compound	space group	case	theory	remark	result	measured
Al2Ga2NP3	P3m1, no. 156	-	SevenNet-0 (machine-learned potential)	-	volume 18.2 Å³/atom	-
InHgSb	C2/m, no. 12	-	r2SCAN	-	volume 27.4 Å³/atom	-
B2NSb	-	nanosheet, in-plane strain: +0.75%, biaxial	PBEsol	-	energy relative to the unstrained cell 1.098 meV/atom; mean in-plane stress, positive in tension 0.756 N/m	-
NiV11	Immm, no. 71	-	r2SCAN+rVV10	-	density of states within about 0.4 eV of the Fermi level 1.169 states/eV per atom	-
La2Mg2Sb2O	I4/mmm, no. 139	-	LDA	-	volume 22.3 Å³/atom	-
wurtzite CdO	-	-2% uniaxial deformation along [11-20]	PET-OMat-S (machine-learned potential)	-	lowest optical phonon at the zone centre (negative if imaginary) 61.89 cm⁻¹	-
VPO5	P42/mbc	+2% uniaxial strain along [001]	PBEsol	without LO-TO splitting	highest zone-center phonon 1179 cm-1	-
Bi2SrO6	P-31m, no. 162	uniaxial ε_[11-20] = +3%, ε_⊥ = 0	DD-r2SCANH	-	calculated band gap 3.14 eV	unstrained Bi2SrO6 (P-31m): optical gap 2.0 eV (diffuse reflectance)
C3H9In	P4_2/n, no. 86	-	HSE06+D3(BJ)	without LO-TO splitting	highest zone-center phonon 3177 cm-1	-
Ag3K3SbAs	R3m, no. 160	at p = 4.5 GPa	r2SCAN	-	median energy of the optical transitions 3.046 eV	-
Ir2Cu3Al3	P3m1	+1.5% biaxial strain in the (0001) plane	r2SCAN	-	density of states within about 0.2 eV of the Fermi level 0.286 states/eV per atom	-
NbTaS4	P-3m1, no. 164	(0001) plane strained biaxially by +2%	r2SCAN+D3(BJ)	-	lattice constant a 3.392 Å; lattice constant c 23.91 Å; density 5.606 g/cm³; mean distance to the nearest neighbour 2.486 Å; shortest distance from Ta to its first shell of neighbours 2.485 Å; longest distance from Ta to its first shell of neighbours 2.486 Å	-
Zn4PdPtScLa	Amm2, no. 38	-	PET-OMat-S (machine-learned potential)	-	volume 18.8 Å³/atom	-
Pd2Co3Si5	P4/mmm, no. 123	-	LDA	-	calculated band gap 0.00 eV	-
SnPb2S3	Pmmn, no. 59	-	SOGGA	-	elastic Debye temperature 235.5 K	-
Sc5PTe4	Immm	-	HSE06	-	density of states within about 0.2 eV of the Fermi level 0.550 states/eV per atom	-